First-principles data

diamond cubic Si [Fd-3m], interstitial Cd, charge +1, spin 1/2, about Td symmetry, nucleus: Si with 4 Si at 2.35 to 2.46 Å and 1 Cd at 2.80 Å, 2.8 Å from the atom with the most spin, mean of 6 alike | DD-PBE0 on HSE06 geometries (remark: this charge is never the stable one; probably depends on the cell's size) | Voronoi atomic spin population ρ 0.013 electrons